First-principles data

Compound	Symmetry	System	Method	Remark	Result
Al3Ni5	Cmmm, orthorhombic	Ni on the Al site, mult. 2, site sym. mmm, cell with a < b	PBEsol + dilute-defect thermodynamics	not checked against measurements	effective formation energy at 300 °C in the stoichiometric crystal 0.44 eV; apparent activation energy of defect formation at 300 °C for a 0.2 at.% Al excess 0.88 eV; apparent activation energy of defect formation at 300 °C for a 0.2 at.% Ni excess 0.00 eV
NiAl	Pm-3m	Ni vacancy	RPBE + dilute-defect thermodynamics	the same calculation in r2SCAN missed its lab check on diffusion in compounds	effective formation energy at 300 °C in the stoichiometric crystal 0.61 eV; apparent activation energy of defect formation at 300 °C for a 0.2 at.% Al excess 0.00 eV; apparent activation energy of defect formation at 300 °C for a 0.2 at.% Ni excess 0.92 eV
Al3Os2	I4/mmm, tetragonal	Al self-interstitial, (Al-Al)_Al dumbbell interstitial, ~⟨010⟩ orientation	RPBE + dilute-defect thermodynamics	not checked against measurements; uses lower magnetic states in which it wasn't relaxed	effective formation energy at 300 °C in the stoichiometric crystal 4.80 eV; apparent activation energy of defect formation at 300 °C for a 0.2 at.% Al excess 4.29 eV; apparent activation energy of defect formation at 300 °C for a 0.2 at.% Os excess 5.32 eV
pentatungsten trisilicide	I4/mcm, tetragonal	W self-interstitial, most stable open-site configuration found, dumbbells excluded	RPBE + dilute-defect thermodynamics	not checked against measurements	effective formation energy at 300 °C in the stoichiometric crystal 5.48 eV; apparent activation energy of defect formation at 300 °C for a 0.2 at.% Si excess 5.84 eV; apparent activation energy of defect formation at 300 °C for a 0.2 at.% W excess 5.35 eV
rhodium aluminide	Pm-3m, cubic	Rh on the Al site	RPBE + dilute-defect thermodynamics	not checked against measurements	effective formation energy at 300 °C in the stoichiometric crystal 2.29 eV; apparent activation energy of defect formation at 300 °C for a 0.2 at.% Al excess 3.81 eV; apparent activation energy of defect formation at 300 °C for a 0.2 at.% Rh excess 0.78 eV
cobalt disilicide	Fm-3m, cubic	Si_Co antisite paired with an Co interstitial, lowest-energy configuration found	r²SCAN + dilute-defect thermodynamics	not checked against measurements	effective formation energy at 300 °C in the stoichiometric crystal 1.45 eV; apparent activation energy of defect formation at 300 °C for a 0.2 at.% Co excess 1.76 eV; apparent activation energy of defect formation at 300 °C for a 0.2 at.% Si excess 1.26 eV
zirconium disilicide	Cmcm, orthorhombic	Zr self-interstitial, most stable open-site configuration found, dumbbells excluded	RPBE + dilute-defect thermodynamics	not checked against measurements	effective formation energy at 300 °C in the stoichiometric crystal 5.80 eV; apparent activation energy of defect formation at 300 °C for a 0.2 at.% Si excess 6.83 eV; apparent activation energy of defect formation at 300 °C for a 0.2 at.% Zr excess 3.76 eV
Ni3Si	Pm-3m	Si on Ni's site paired with interstitial Ni, lowest such form found	PBEsol + dilute-defect thermodynamics	not checked against measurements; uses lower magnetic states in which it wasn't relaxed	effective formation energy at 300 °C in the stoichiometric crystal 4.24 eV; apparent activation energy of defect formation at 300 °C for a 0.2 at.% Ni excess 5.13 eV; apparent activation energy of defect formation at 300 °C for a 0.2 at.% Si excess 3.36 eV
Ru2Si	Pnma, orthorhombic	Si self-interstitial, Si–Ru split dumbbell centred on a Ru lattice site, aligned close to ⟨001⟩	PBEsol + dilute-defect thermodynamics	not checked against measurements	effective formation energy at 300 °C in the stoichiometric crystal 3.13 eV; apparent activation energy of defect formation at 300 °C for a 0.2 at.% Ru excess 3.82 eV; apparent activation energy of defect formation at 300 °C for a 0.2 at.% Si excess 2.44 eV
Al3Ni	Pnma	Ni on Al's site, site of multiplicity 8 and symmetry 1	r²SCAN + dilute-defect thermodynamics	not checked against measurements	effective formation energy at 300 °C in the stoichiometric crystal 1.12 eV; apparent activation energy of defect formation at 300 °C for a 0.2 at.% Al excess 2.61 eV; apparent activation energy of defect formation at 300 °C for a 0.2 at.% Ni excess 0.00 eV
tantalum disilicide	P6_222, hexagonal	vacant Si site	PBEsol + dilute-defect thermodynamics	the same calculation in r2SCAN missed its lab check on diffusion in compounds	effective formation energy at 300 °C in the stoichiometric crystal 2.10 eV; apparent activation energy of defect formation at 300 °C for a 0.2 at.% Si excess 3.15 eV; apparent activation energy of defect formation at 300 °C for a 0.2 at.% Ta excess 1.03 eV
dihafnium silicide	I4/mcm, tetragonal	Si self-interstitial, most stable open-site configuration found, dumbbells excluded	r²SCAN + dilute-defect thermodynamics	not checked against measurements	effective formation energy at 300 °C in the stoichiometric crystal 4.72 eV; apparent activation energy of defect formation at 300 °C for a 0.2 at.% Hf excess 7.34 eV; apparent activation energy of defect formation at 300 °C for a 0.2 at.% Si excess 2.92 eV
vanadium disilicide	P6_222, hexagonal	vanadium self-interstitial, most stable open-site configuration found, dumbbells excluded	PBEsol + dilute-defect thermodynamics	not checked against measurements	effective formation energy at 300 °C in the stoichiometric crystal 5.59 eV; apparent activation energy of defect formation at 300 °C for a 0.2 at.% Si excess 7.69 eV; apparent activation energy of defect formation at 300 °C for a 0.2 at.% V excess 4.20 eV
calcium monosilicide	Cmcm, orthorhombic	vacant Ca site	PBEsol + dilute-defect thermodynamics	the same calculation in r2SCAN missed its lab check on diffusion in compounds	effective formation energy at 300 °C in the stoichiometric crystal 1.57 eV; apparent activation energy of defect formation at 300 °C for a 0.2 at.% Ca excess 3.15 eV; apparent activation energy of defect formation at 300 °C for a 0.2 at.% Si excess 0.60 eV
Ni2Al3	P-3m1	Al vacancy, site of multiplicity 1 and symmetry -3m.	RPBE + dilute-defect thermodynamics	the same calculation in r2SCAN missed its lab check on diffusion in compounds	effective formation energy at 300 °C in the stoichiometric crystal 2.59 eV; apparent activation energy of defect formation at 300 °C for a 0.2 at.% Al excess 2.79 eV; apparent activation energy of defect formation at 300 °C for a 0.2 at.% Ni excess 2.24 eV
AlCu3	Pmmn, orthorhombic	Al on the Cu site, 2-fold Wyckoff position with mm2 symmetry, in the setting with a < b	RPBE + dilute-defect thermodynamics	not checked against measurements	effective formation energy at 300 °C in the stoichiometric crystal 0.34 eV; apparent activation energy of defect formation at 300 °C for a 0.2 at.% Al excess 0.08 eV; apparent activation energy of defect formation at 300 °C for a 0.2 at.% Cu excess 0.59 eV
AlIr	Pm-3m, cubic	Ir on the Al site	PBEsol + dilute-defect thermodynamics	not checked against measurements; pairs of vacancies form at almost no cost in this crystal	effective formation energy at 300 °C in the stoichiometric crystal 2.72 eV; apparent activation energy of defect formation at 300 °C for a 0.2 at.% Al excess 2.94 eV; apparent activation energy of defect formation at 300 °C for a 0.2 at.% Ir excess 2.50 eV
zirconium trialuminide	I4/mmm, tetragonal	Al on the Zr site, D0_23 structure	RPBE + dilute-defect thermodynamics	not checked against measurements	effective formation energy at 300 °C in the stoichiometric crystal 1.84 eV; apparent activation energy of defect formation at 300 °C for a 0.2 at.% Al excess -0.01 eV; apparent activation energy of defect formation at 300 °C for a 0.2 at.% Zr excess 3.27 eV
AlPd	P2_13, cubic	Al self-interstitial, most stable open-site configuration found, dumbbells excluded	r²SCAN + dilute-defect thermodynamics	not checked against measurements	effective formation energy at 300 °C in the stoichiometric crystal 3.75 eV; apparent activation energy of defect formation at 300 °C for a 0.2 at.% Al excess 2.96 eV; apparent activation energy of defect formation at 300 °C for a 0.2 at.% Pd excess 4.53 eV
LaAl2	Fd-3m, cubic	La_Al antisite paired with an Al interstitial, lowest-energy configuration found	r²SCAN + dilute-defect thermodynamics	not checked against measurements	effective formation energy at 300 °C in the stoichiometric crystal 4.25 eV; apparent activation energy of defect formation at 300 °C for a 0.2 at.% Al excess 5.41 eV; apparent activation energy of defect formation at 300 °C for a 0.2 at.% La excess 2.86 eV
Rh2Si	Pnma	interstitial Rh, Rh-Rh dumbbell on Rh's site, oriented about ⟨010⟩	PBEsol + dilute-defect thermodynamics	not checked against measurements	effective formation energy at 300 °C in the stoichiometric crystal 4.33 eV; apparent activation energy of defect formation at 300 °C for a 0.2 at.% Rh excess 3.81 eV; apparent activation energy of defect formation at 300 °C for a 0.2 at.% Si excess 5.20 eV
WAl5	P6_322, hexagonal	Al self-interstitial, (Al-Al)_Al split interstitial, lowest-energy form found	r²SCAN + dilute-defect thermodynamics	not checked against measurements	effective formation energy at 300 °C in the stoichiometric crystal 4.70 eV; apparent activation energy of defect formation at 300 °C for a 0.2 at.% Al excess 4.46 eV; apparent activation energy of defect formation at 300 °C for a 0.2 at.% W excess 5.00 eV
AlAu	P2_1/m, monoclinic	Al self-interstitial, in an interstitial hole, non-split, lowest formation energy among the sites found, unit cell with beta = 92 deg	RPBE + dilute-defect thermodynamics	not checked against measurements	effective formation energy at 300 °C in the stoichiometric crystal 1.71 eV; apparent activation energy of defect formation at 300 °C for a 0.2 at.% Al excess 1.37 eV; apparent activation energy of defect formation at 300 °C for a 0.2 at.% Au excess 2.27 eV
AlPt	P2_13, cubic	vacant Pt site	RPBE + dilute-defect thermodynamics	the same calculation in r2SCAN missed its lab check on diffusion in compounds	effective formation energy at 300 °C in the stoichiometric crystal 1.41 eV; apparent activation energy of defect formation at 300 °C for a 0.2 at.% Al excess 0.33 eV; apparent activation energy of defect formation at 300 °C for a 0.2 at.% Pt excess 2.11 eV